* trigonal Sr3Mn2NbO9 [P-3m1, #164]: r2SCAN+U shifted to the HSE06 gap refractive index extrapolated to infinite wavelength 2.54, ion-clamped dielectric constant 6.47, optical constant n at 589 nm 3.16, long-wavelength birefringence 0.636, 589 nm birefringence 1.521, direct absorption edge (α = 1 μm⁻¹) 1.87 eV
* Ca2MnCrN4 [Pmmn]: r²SCAN (remark: elastically unstable) elastic tensor component C44 -28.3 GPa, elastic tensor component C55 34.0 GPa, elastic tensor component C66 70.0 GPa
* Cr2PdAu6 [C2/m]: r²SCAN average Bader charge of Cr 0.99 e, average Bader charge of Pd -0.17 e, average Bader charge of Au -0.30 e
* WGe2 [I4/mmm]: r²SCAN intensity reflection coefficient at 450 nm 59 %, intensity reflection coefficient at 550 nm 56 %, intensity reflection coefficient at 633 nm 57 %, intensity reflection coefficient at 650 nm 58 %
* C12H10Br2Se2 [P21]: HSE06 calculated smallest direct band-gap energy E_g,dir 2.43 eV, calculated energy gap including spin-orbit interaction 2.39 eV
* triclinic AgNbS4 [P1, #1]: r²SCAN elastic tensor component C44 7.6 GPa, elastic tensor component C55 7.3 GPa, elastic tensor component C66 4.6 GPa, elastic tensor component C14 -0.3 GPa, elastic tensor component C15 -2.0 GPa, elastic tensor component C16 -2.3 GPa
* CsEuZnSe3 [Cmcm]: r2SCAN+rVV10 E_f -1.49 eV per atom
* Cu2TiGa [F-43m]: r²SCAN unscreened free-carrier plasma energy ħω_p 4.38 eV, lowest plasmon energy ħω_pl 14.74 eV, α_s (opaque sample) 51 %, visible transmittance T_vis at a film thickness of 10 nm 36 %, ⟨ε_2^inter⟩ (800–2500 nm) 20
* tetragonal Th3Ge2 [P4/mbm, #127]: r²SCAN optical absorption per unit volume of a small spherical particle in water between 400 and 700 nm 15 μm²/μm³, optical absorption per unit volume of a small spherical particle in water between 700 and 1350 nm 4.0 μm²/μm³
* trigonal BaCaAl4O8 [P-31m, #162]: r²SCAN elastic shear modulus 61.0 GPa, E 155 GPa, ν 0.27, density 3.84 g/cm^3, modulus of hydrostatic compression 111 GPa, universal anisotropy index (5G_V/G_R + K_V/K_R − 6) 0.20
* monoclinic Mg2Rh2In3 [C2/m, #12]: r²SCAN (remark: metallic, and in good metals electrons carry most of the heat) B/G ratio 2.78, longitudinal acoustic velocity 4.10 km s⁻¹, transverse sound velocity 2.02 km s⁻¹, mean sound speed 2.27 km s⁻¹, Debye temperature 251 K, minimum lattice thermal conductivity 0.62 W/(m·K)
* CePt3B [P4mm]: r²SCAN average volume per atom 16.4 Å³/atom
* rhombohedral Ca2HgOsO6 [R3, #146]: r²SCAN electron DOS effective mass 6.9 m0, conduction-band effective DOS at 300 K 4.5e+20 per cm³, energy separation to the next conduction band of the same spin 0.42 eV, effective mass (holes) 8.0 m0, m_h* (DOS) 9.8 m0, effective density of states for holes at T = 300 K 7.7e+20 per cm³
* orthorhombic LiCuZrSeS2 [Cmcm, #63]: r²SCAN mean Bader basin volume V_Bader of Li 4.3 Å³, mean Bader basin volume V_Bader of Cu 12.7 Å³, mean Bader basin volume V_Bader of Zr 12.7 Å³, mean Bader basin volume V_Bader of Se 29.7 Å³, mean Bader basin volume V_Bader of S 28.0 Å³
* tetragonal ScMnPd6 [P4/mmm, #123]: r²SCAN plasma frequency 3.94 eV, r.m.s. Fermi speed 3.30 ×10⁵ m/s, electrical resistivity times electron MFP 13.3 ×10⁻¹⁶ Ω m², lowest plasma frequency ω_p 3.19 eV, maximum Drude plasma frequency 4.27 eV, ρ × λ (best axis) 12.0 ×10⁻¹⁶ Ω m²
* orthorhombic Sr2GaGeSe5 [Cmc21, #36]: r2SCAN+rVV10 shortest Ga–Se distance 2.37 Å, shortest Ge–Se distance 2.44 Å, shortest Sr–Se distance 3.09 Å
* orthorhombic Cs2LiTiCl6 [Immm, #71]: r2SCAN+U+rVV10 magnetic moment 0.10 μB per atom
* monoclinic Ni4GaAl [C2/m, #12]: r²SCAN zz component of the Ga electric-field-gradient tensor in its principal axis system 3.76 ×10²¹ V/m², gallium electric field gradient (EFG) asymmetry parameter 0.13, Ga quadrupolar coupling constant C_Q (absolute value) 15.6 MHz, highest Ga NQR frequency 7.80 MHz, zz component of the Al electric-field-gradient tensor in its principal axis system 0.61 ×10²¹ V/m², aluminum electric field gradient (EFG) asymmetry parameter 0.26
* monoclinic KMg2AlF8 [C2/m, #12]: HSE06 calculated smallest direct band-gap energy E_g,dir 8.84 eV, calculated energy gap including spin-orbit interaction 8.84 eV
* tetragonal CeAgAsO [P4/nmm, #129]: r²SCAN average volume per atom 17.8 Å³/atom
* La2Cu3Si3 [Amm2]: r²SCAN interband part of Im ε(ω) at a photon energy of 0.5 eV 28, interband part of Im ε(ω) at a photon energy of 0.75 eV 31, interband part of Im ε(ω) at a photon energy of 1 eV 30, interband part of Im ε(ω) at a photon energy of 1.25 eV 24, interband part of Im ε(ω) at a photon energy of 1.5 eV 18, interband part of Im ε(ω) at a photon energy of 2 eV 15
* tetragonal TaNbRuRh [I-4m2, #119]: r²SCAN g(E_F) 1.03 per eV per atom
* cubic Bi2(CO3)3 [I213, #199]: r²SCAN electron DOS effective mass 3.9 m0, conduction-band effective DOS at 300 K 1.9e+20 per cm³, energy separation to the next conduction band 0.00 eV, effective mass (holes) 2.1 m0, m_h* (DOS) 2.2 m0, effective density of states for holes at T = 300 K 8.1e+19 per cm³
* Ba2GeSi2 [C2/m]: r²SCAN zz component of the Ge electric-field-gradient tensor in its principal axis system 11.8 ×10²¹ V/m², germanium electric field gradient (EFG) asymmetry parameter 0.92, Ge quadrupolar coupling constant C_Q (absolute value) 56.0 MHz, highest Ge NQR frequency 8.66 MHz
* tetragonal RhPd3 [I4/mmm, #139]: r²SCAN optical absorption per unit volume of a small spherical particle in water between 400 and 700 nm 11 μm²/μm³, optical absorption per unit volume of a small spherical particle in water between 700 and 1350 nm 2.6 μm²/μm³
* BaPd(PO4)2 [C2/m]: r²SCAN B/G ratio 1.77, longitudinal acoustic velocity 5.35 km s⁻¹, transverse sound velocity 3.04 km s⁻¹, mean sound speed 3.38 km s⁻¹, Debye temperature 423 K, minimum lattice thermal conductivity 1.1 W/(m·K)
* tetragonal Sc5Ni4Ag [P4/mmm, #123]: r²SCAN unscreened free-carrier plasma energy ħω_p 5.72 eV, lowest bare plasma energy over all polarisations 5.46 eV, lowest plasmon energy ħω_pl 12.58 eV, Q_LSP (−ε′/ε″) at 633 nm 0.13, α_s (opaque sample) 41 %, visible transmittance T_vis at a film thickness of 10 nm 49 %
* tetragonal LaSc3Zn2 [P4/mmm, #123]: r²SCAN number of electrons in occupied 5d states per La atom 2.8, centroid of the occupied La 5d PDOS (E_F = 0) -1.01 eV, number of electrons in occupied 4f states per La atom 0.1, centroid of the occupied La 4f PDOS (E_F = 0) -0.56 eV, number of electrons in occupied 3d states per Sc atom 2.0, centroid of the occupied Sc 3d PDOS (E_F = 0) -1.24 eV
* tetragonal CaMg4Sn5 [P4/mmm, #123]: r²SCAN average volume per atom 24.7 Å³/atom
* trigonal K2TcF6 [P-3m1, #164]: r²SCAN shortest Tc–F distance 1.94 Å, shortest K–F distance 2.77 Å
* monoclinic Ag2SiF8 [C2/m, #12]: r²SCAN K_0 51 GPa
* orthorhombic La2TaNbN5 [Cmc21, #36]: HSE06 calculated VBM–CBM gap 0.00 eV